First-principles data

Crystal  Symmetry  System  Theory  Remark  Result
Rh(acac)3* on Rh(111) with 10.2 Si* per nm²  -  1.57 nm² cell, acac: acetylacetonate  rev-vdW-DF2  -  minimum adsorbate–surface C–Si distance 1.96 Å; minimum adsorbate–surface O–Si distance 1.75 Å; d_max(C-C) within the adsorbate 1.53 Å; longest intra-adsorbate Rh-O bond length 2.15 Å; longest intra-adsorbate C-O bond length 1.51 Å
amorphous InGaZnO4 of low density (5.24 g/cm³)  -  Zn atom (bonded to 4 O at 1.90 to 2.02 Å), defect-free, quenched sample 7  r²SCAN with semicore states  such values missed their lab check; a learned potential made the glass  electric quadrupole interaction constant C_Q(⁶⁷Zn) 18.9 MHz
an isolated pair of neutral V and As atoms  -  lowest electronic state found, relative to the separate atoms  scalar-relativistic Hartree-Fock  not checked against measurements  interaction potential at an internuclear distance of 2 Å 1.639 eV
gaseous InHF2  -  name: difluorohydridoindium  binary-encounter-Bethe (BEB) theory on Hartree-Fock orbitals with an ωB97M-V threshold  not checked against measurements  maximum total electron-impact ionization cross section 5.87 Å²; incident electron energy at maximum ionization cross section 113 eV
isolated neutral Tc–Tc atom pair  -  head-on impact, CM-frame energies, lowest electronic state obtained  scalar-relativistic MP2  not checked against measurements; less sure, as one determinant describes the pair poorly; far from CCSD(T), as second order isn't enough  r_min at 1 eV 1.530 Å; r_min at 3 eV 1.504 Å; r_min at 10 eV 1.433 Å
α-cristobalite SiO₂(101) at a single-silanol coverage of 4.9 groups/nm²  -  etch step (*O)3SiF + SF4(g) → (*O)2SiF2 + *OSF3 (SF4 breaking the Si-O back bond), simulation cell of 1.63 nm²  transition-state theory on HSE06-D3(BJ)//r²SCAN+rVV10 with a CCSD(T) cluster correction  r2SCAN+rVV10 missed its lab check on barriers  log10 of the forward rate per vacant site (s⁻¹) from the gas at a reactant partial pressure of 1 Torr and 25 °C -15.7; log10 of the forward rate per vacant site (s⁻¹) from the gas at a reactant partial pressure of 1 Torr and 250 °C -8.8; log10 of the forward rate per vacant site (s⁻¹) from the gas at a reactant partial pressure of 1 Torr and 600 °C -4.9; log₁₀[k(25 °C)/s⁻¹] for reaction from the adsorbed complex -12.2; log₁₀[k(250 °C)/s⁻¹] for reaction from the adsorbed complex -2.0; log₁₀[k(600 °C)/s⁻¹] for reaction from the adsorbed complex 3.4
the gas-phase dissociation Co(acac)3 → Co(acac)2 + acac  -  acac: acetylacetonato  B2GP-PLYP-D3(BJ)//ωB97X-D3(BJ)  not checked against measurements  bond dissociation energy at 0 K 1.62 eV
amorphous In-Ga oxide (In:Ga = 1:2)  -  O vacancy holding one H (charge 0; as H on metal; the missing O was bonded to 1 In and 3 Ga; nearest metals Ga at 2.1 Å, In at 2.1 Å, Ga at 2.3 Å, Ga at 2.4 Å and Ga at 3.3 Å)  r2SCAN  not checked against measurements; a learned potential made the glass; this form is never the stable one in HSE06  root-mean-square width of the entire electron spin resonance spectrum arising from indium, gallium and hydrogen hyperfine interactions 706.3 mT; standard deviation of the full EPR spectrum due to In, Ga and H hyperfine splittings excluding the largest-contributing nucleus 30.4 mT; spin participation number divided by the number of atoms in the cell (N ≈ 180) 0.028
gas-phase dissociative electron attachment e⁻ + GeMeI3 → GeI3⁻ + CH3  -  -  r²SCAN-D4//ωB97X-D3(BJ)  not checked against measurements  thermochemical onset at 0 K -0.98 eV
CH₃CHCH₂(ads) → CH₂CHCH₂(ads) + H(ads) on CoSi(100) with mixed Co/Si termination  -  -  rev-vdW-DF2  -  d(C–H) at the transition state for the bond being cleaved 1.58 Å; modulus of the imaginary harmonic frequency of the transition structure on a rigid slab 819 1/cm; transition-state net Bader charge of the adsorbate -0.70 e; ΔE_ZPE‡ for the forward reaction -0.13 eV
the gas-phase dissociation SiCl(NH2)2⁺ → SiCl(NH2) + NH2⁺  -  -  ωB97M-V//ωB97X-D3(BJ)  not checked against measurements  energy of dissociation at 0 K 7.42 eV
gaseous CF3COOH  -  name: trifluoroacetic acid  ωB97M-V//ωB97X-D3(BJ)  -  cation relaxation energy (E_relaxed − E_neutral geometry) -0.43 eV
surface reaction SiH₃SiH₂_ads → SiH₃_ads + SiH₂_ads on CoSi₂(111), Si termination  -  -  RPBE//rev-vdW-DF2  a bond is so stretched that an adsorbate may be little more than its pieces; no saddle was found on the path  forward barrier on the proposed reaction coordinate, measured from the adsorbed reactant 0.14 eV
second intermediate in Ga–P bond cleavage of Ga(OH)₂(H₂O)-PH₂ (GaP cluster model) by HF in water  -  2 further explicit waters, etchant at 1 mol/L, a path on which the metal first binds the new group; at this point: with the bond whole and a new group other than water on the metal  ωB97M-V/SMD//B3LYP-D4  -  Wiberg bond index of the Ga–P bond to the leaving group 0.46; IAO-derived charge of the gallium center 1.25 e; IAO charge on the leaving P 0.24 e; Wiberg bond order (WBO) of the new gallium–fluorine bond 0.53
SiBr₂Cl_ads → SiBr₂_ads + Cl_ads on silicon-terminated Mo₅Si₃(110)  -  -  RPBE//rev-vdW-DF2  further bonds break past the saddle  intrinsic activation energy of the surface step, from the adsorbed reactant 0.59 eV
gaseous LaCl3  -  name: lanthanum trichloride  ωB97M-V//ωB97X-D3(BJ)  -  cation relaxation energy (E_relaxed − E_neutral geometry) -1.19 eV; E(anion, optimized) − E(anion, neutral geometry) -0.10 eV
one Pt atom on suspended single-layer 1H-WSe₂ with a vacancy cluster of one W plus its six nearest-neighbour Se atoms  -  -  HSE06+rVV10 on r²SCAN+rVV10 geometries  the same calculation in r2SCAN+rVV10 missed its lab check; the empty opening is metastable  E_b at the lowest-energy site, relative to the free atom (positive = bound) 7.22 eV; energy of the lowest-energy site referenced to the adatom on the pristine sheet -4.64 eV
alpha-AlF₃(11-20)  -  reaction Al(acac)* + 2 F* → Al vacancy + AlF2(acac)(g) at a top Al atom (originally bonded to 5 F), surface area of 1.39 nm² per cell  RPBE//r²SCAN+rVV10  not checked against measurements  energy to desorb the etch product 1.97 eV
two-atom system of uncharged Be and B in free space  -  lowest-lying state found, classical elastic scattering, repulsive part of the interaction, vs. relative kinetic energy  scalar-relativistic ωB97M-V  not checked against measurements  cross section for momentum transfer at an energy of 100 eV 0.888 Å²; cross section for momentum transfer at an energy of 300 eV 0.364 Å²; cross section for momentum transfer at an energy of 1000 eV 0.115 Å²; cross section for momentum transfer at an energy of 3000 eV 0.0299 Å²
gas-phase reaction SeMe(NHtBu) → SeMe + NHtBu  -  -  ωB97M(2)//PBE0-D3(BJ)  not checked against measurements  bond dissociation enthalpy, ΔH_298 234.3 kJ/mol
(110) face of silicon in which every outermost atom carries one hydrogen atom  -  reaction Si-H* + MoO2Cl2 → Si-MoO2Cl* + HCl, A = 1.25 nm² per cell  r²SCAN+rVV10  not checked against measurements; the product isn't quite the equation's  reaction energy between isolated reactants and isolated products 0.80 eV
Ag_i in amorphous SiO₂  -  q = +1, midgap Fermi level, mean over the most stable site in each supercell  r2SCAN  not checked against measurements; a learned potential made the glass  solution energy relative to bulk Ag 1.68 eV; solution energy (atomic Ag reference) -1.20 eV
[Ni(C₂H₆O₇P₂)(H₂O)₄] in water  -  octahedral, triplet, ligand bound by 2 phosphoryl O, protonated at alcohol O and phosphoryl O ×2; ligand, in any protonation state: 1-hydroxyethane-1,1-diphosphonate  ωB97M-V/SMD//B3LYP-D4 with no outer waters  -  E_HOMO -9.734 eV; LUMO eigenvalue (state may have diffuse character) 0.572 eV; solvation free energy (continuum model) -216.5 kJ/mol; dipole moment μ 15.16 D
amorphous indium gallium oxide with an atomic In:Ga ratio of 1:1  -  O atom (bonded to 2 In and 1 Ga; 2.68 Å from the defect) at an O vacancy holding one H (charge +1; as H on metal; the missing O was bonded to 1 In and 3 Ga; nearest metals Ga at 1.8 Å, In at 2.0 Å, Ga at 2.5 Å, Ga at 2.7 Å and Ga at 3.0 Å)  LAK on r²SCAN geometries  such values missed their lab check; a learned potential made the glass  ¹⁷O quadrupole coupling constant (C_Q) 5.36 MHz
La₅Ru₃Al₂  I2₁3  structure optimized with r2SCAN  r²SCAN + Boltzmann transport with a constant mean free path  not checked against measurements  orbital magnetoresistance with the field perpendicular to the current (three-axis average, field × mean free path = 100 T nm) 2.6 %; orbital magnetoresistance with the field perpendicular to the current (three-axis average, field × mean free path = 1000 T nm) 67 %; orbital magnetoresistance with field parallel to current (average of three axes, B times mean free path = 100 T nm) 1.4 %; orbital magnetoresistance with field parallel to current (average of three axes, B times mean free path = 1000 T nm) 24 %
an isolated pair of neutral Cs and Tl atoms  -  lowest electronic state found, head-on collision, by centre-of-mass energy  scalar-relativistic Hartree-Fock  not checked against measurements  r_min at 300 eV 1.062 Å; r_min at 1000 eV 0.794 Å; r_min at 3000 eV 0.581 Å
hcp Ru  P63/mmc  N migration by the interstitial mechanism, path: the lowest for long-range travel along one line  r2SCAN  a rival form or path lies close; the same calculation in PBEsol missed its lab check  lowest principal value of the migration dipole tensor, P_saddle − ⟨P_ground⟩ with the ground state averaged over its orientations (positive when it dilates the lattice) -7.0 eV; middle principal value of the elastic dipole difference between the transition state and the orientational average of the ground state, positive for expansion 9.5 eV; max. principal value of the migration dipole tensor, transition state minus orientational average of the ground state (> 0 for expansion) 9.5 eV
4H-SiC(0001), with one H on each top Si atom, after adsorbing 4.1 HF per nm²  -  surface area of 0.98 nm² per cell  r²SCAN+rVV10  a rebuilt layer, which a real surface needn't reach; on the hexagonally stacked one of this polytype's two terraces  mean Bader charge of added F bonded to 1 Si -0.87 e; mean F-Si bond length for added F bonded to 1 Si 1.587 Å
C  Fd-3m  selenium substitutional  HSE06  the host's gap may be too narrow  (+2/+1) defect level above the top of the valence band 2.88 eV; (+2/+1) defect level below the bottom of the conduction band 2.41 eV; (+1/0) defect level above the top of the valence band 3.86 eV; (+1/0) defect level below the bottom of the conduction band 1.43 eV; (0/-1) defect level above the top of the valence band 5.14 eV; (0/-1) defect level below the bottom of the conduction band 0.16 eV
In-Ga-Zn oxide (amorphous, 4:2:3 metal atomic ratio)  -  O atom (bonded to 2 In and 1 Ga; 2.96 Å from the defect) at an O vacancy holding one H (charge -1; as H on metal; the missing O was bonded to 1 In, 1 Ga and 1 Zn; nearest metals Zn at 1.8 Å, In at 1.8 Å, In at 2.8 Å, In at 2.9 Å and Ga at 3.1 Å)  r2SCAN  such values missed their lab check; a learned potential made the glass; metals trap two of the electrons, and in HSE06 such forms are almost never as stable as charge +1  ¹⁷O quadrupole coupling constant (C_Q) 5.59 MHz; asymmetry η_Q of the quadrupole coupling tensor 0.19
Si₃₀B₈O₇₂ model of borosilicate glass with four B for every 15 Si  -  reaction B-O + NH3 → B-NH2 + H-O of one molecule with one B-O bond, one reaction site chosen for a low transition state: 1.37 Å bond, attacked B 3-fold coordinated by O, leaving O linked to 1 B and 1 Si at 124° from the bond  PBE0-D3(BJ) on r²SCAN+rVV10 geometries  the same calculation in r2SCAN+rVV10 missed its lab check on reaction energies; the glass is a bond-switching model  ΔE_r with respect to the isolated gas molecule and the empty glass host (exothermic if < 0) -0.44 eV
gaseous MoCp(CO)  -  name: carbonyl(cyclopentadienyl)molybdenum  binary-encounter-Bethe (BEB) theory on Hartree-Fock orbitals with an ωB97M-V threshold  not checked against measurements; Hartree-Fock's electronic state may differ from DFT's; a ground state's spin is unsure  maximum total electron-impact ionization cross section 19.4 Å²; incident electron energy at maximum ionization cross section 74 eV